Calculated properties

Formula & Symmetry & Case & Theory & Remark & Result \\
\hline
As1 Ga3 In3 N1 P4 & P1 & biaxially strained by -0.75% in the (010) plane & r2SCAN & - & energy relative to the unstrained structure 1.193 meV per atom; mean biaxial stress (tension positive) -1.200 GPa \\
lead metastannate & C2/m & biaxially strained by +0.75% in the (001) plane & r²SCAN+rVV10 & - & energy relative to the unstrained structure 0.926 meV per atom; mean biaxial stress (tension positive) 1.549 GPa \\
MgV2O2F8 & C2/m & -1% biaxial strain in the (001) plane & PET-OMAD-S+D3(BJ) (machine-learned potential) & - & energy relative to the unstrained structure 0.705 meV per atom; mean biaxial stress (tension positive) -0.825 GPa \\
Au1 Ca1 Ge1 Na1 S4 & C2 & biaxially strained by -4.5% in the (010) plane & MACE-MPA-0 (machine-learned potential) & - & energy relative to the unstrained structure 22.25 meV per atom; mean biaxial stress (tension positive) -3.460 GPa \\
Al4 As4 Ga1 Sb1 & Imm2 & biaxially strained by -1.5% in the (001) plane & r2SCAN & - & energy relative to the unstrained structure 4.015 meV per atom; mean biaxial stress (tension positive) -1.796 GPa \\
ordered Sn$_{0.5}$Si$_{0.375}$Ge$_{0.125}$ & P3m1 & biaxially strained by +1.5% in the (0001) plane & PBEsol & - & energy relative to the unstrained structure 4.724 meV per atom; mean biaxial stress (tension positive) 1.891 GPa \\
Ca1 Se3 Sr2 & Cmcm & +1.12% shear, axes [001] and [010] & SevenNet-0+D3(BJ) (machine-learned potential) & - & energy relative to the unstrained structure 0.265 meV per atom; tangential stress 0.263 GPa \\
Ge1 Si2 & P$\bar{3}$m1 & biaxially strained by -2.4% in the (0001) plane & r2SCAN & - & energy relative to the unstrained structure 18.54 meV per atom; mean biaxial stress (tension positive) -6.022 GPa \\
Bi4 In1 Se7 & P$\bar{3}$m1 & biaxially strained by +1% in the (0001) plane & rVV10 & - & energy relative to the unstrained structure 1.035 meV per atom; mean biaxial stress (tension positive) 0.617 GPa \\
P3Cl14Br & I4/m & -3% uniaxial strain along [110] & PBEsol & - & energy relative to the unstrained structure 0.484 meV per atom; uniaxial stress (tension positive) -0.160 GPa \\
Fe1 Hf1 Pd6 & P4/mmm & biaxially strained by -0.8% in the (001) plane & LDA & - & energy relative to the unstrained structure 1.508 meV per atom; mean biaxial stress (tension positive) -2.203 GPa \\
Mo3 S4 Te2 & P3m1 & ε$_{biax}$ = -3% in the (0001) plane, all other strains zero & vdW-DF3-opt2 & - & energy relative to the unstrained structure 29.17 meV per atom; mean biaxial stress (tension positive) -7.552 GPa \\
C$_{12}$H$_{4}$I$_{4}$O$_{2}$S$_{4}$ & P$\bar{1}$ & biaxially strained by +1% in the (100) plane & rVV10 & - & energy relative to the unstrained structure 0.308 meV per atom; mean biaxial stress (tension positive) 0.291 GPa \\
α-MoB2 & P6/mmm & -1% uniaxial strain along [1-100] & PET-OMAD-S (machine-learned potential) & - & energy relative to the unstrained structure 1.310 meV per atom; uniaxial stress (tension positive) -4.762 GPa \\
chalcopyrite silver aluminium selenide & - & ε$_{biax}$ = +1% in the (001) plane, all other strains zero & r2SCAN & - & energy relative to the unstrained structure 1.888 meV per atom; mean biaxial stress (tension positive) 1.239 GPa \\
N4 Ti3 V1 & Cmmm & biaxially strained by -0.75% in the (001) plane & GFN1-xTB (tight binding) & - & energy relative to the unstrained structure 0.885 meV per atom; mean biaxial stress (tension positive) -2.789 GPa \\
TiAl3-type Pd3In & I4/mmm & +3% uniaxial strain along [100] & PET-OMat-S (machine-learned potential) & - & energy relative to the unstrained structure 4.268 meV per atom; uniaxial stress (tension positive) 2.865 GPa \\
Cu3 Zr5 & P4/mmm & biaxially strained by +1% in the (001) plane & MACE-MPA-0 (machine-learned potential) & - & energy relative to the unstrained structure 1.128 meV per atom; mean biaxial stress (tension positive) 0.980 GPa \\
Cu1 In1 Se3 Sn1 Te1 & P1 & uniaxial [010] strain of +1.2% & PET-OMat-S (machine-learned potential) & - & energy relative to the unstrained structure 0.353 meV per atom; uniaxial stress (tension positive) 0.320 GPa \\
Cd2Hg4S3Se3 & Cm & -1.6% biaxial strain in the (100) plane & WC & - & energy relative to the unstrained structure 1.609 meV per atom; mean biaxial stress (tension positive) -0.592 GPa \\
Fe1 Mo1 V6 & P4/mmm & biaxially strained by +2.4% in the (001) plane & r2SCAN & doubtful & energy relative to the unstrained structure 16.33 meV per atom \\
double perovskite strontium aluminum tantalate & - & uniaxial [110] strain of -1% & SevenNet-l3i5 (machine-learned potential) & - & energy relative to the unstrained structure 0.991 meV per atom; uniaxial stress (tension positive) -2.623 GPa \\
Se1 Sn3 Te2 & I4/mmm & uniaxial [001] strain of +0.5% & PBEsol & - & energy relative to the unstrained structure 0.296 meV per atom; uniaxial stress (tension positive) 0.653 GPa \\
Ag5 F4 I1 & I4/m & biaxially strained by +1.5% in the (001) plane & PET-MAD-S 1.6 (machine-learned potential) & - & energy relative to the unstrained structure 2.951 meV per atom; mean biaxial stress (tension positive) 1.747 GPa \\
ZrSiO4 & I41/amd & +2% biaxial strain in the (110) plane, other dimensions held & r2SCAN & - & energy relative to the unstrained structure 13.42 meV per atom; mean biaxial stress (tension positive) 9.923 GPa \\
Mg4NiPtS8 & C2/m & +1.6% uniaxial strain along [100] & PBEsol & - & energy relative to the unstrained structure 1.058 meV per atom; uniaxial stress (tension positive) 1.154 GPa \\
Al1 Au6 La2 & P$\bar{3}$m1 & uniaxial [0001] strain of +1.6% & r2SCAN & doubtful & energy relative to the unstrained structure 1.124 meV per atom \\
Bi1 In2 Ni1 Pd1 & P3m1 & biaxially strained by +2.25% in the (10$\bar{1}$0) plane & PET-OMat-S (machine-learned potential) & - & energy relative to the unstrained structure 5.366 meV per atom; mean biaxial stress (tension positive) 1.782 GPa \\
Mg5 Zr4 & I4/mmm & ε$_{biax}$ = +2% in the (110) plane, all other strains zero & MACE-MPA-0 (machine-learned potential) & - & energy relative to the unstrained structure 6.363 meV per atom; mean biaxial stress (tension positive) 2.159 GPa \\
ordered Ta$_{0.1}$Nb$_{0.9}$ & P4/mmm & biaxially strained by +1% in the (001) plane & r2SCAN & doubtful & energy relative to the unstrained structure 1.782 meV per atom \\
Ti4CoCu8Al3 & P4/mmm & -0.8% biaxial strain in the (001) plane & PET-OMat-S (machine-learned potential) & - & energy relative to the unstrained structure 0.277 meV per atom; mean biaxial stress (tension positive) -0.394 GPa \\
Fe1 Mg1 Pd6 & P4/mmm & ε$_{biax}$ = +2% in the (001) plane, all other strains zero & EAM (force field) & - & energy relative to the unstrained structure 11.32 meV per atom; mean biaxial stress (tension positive) 5.630 GPa \\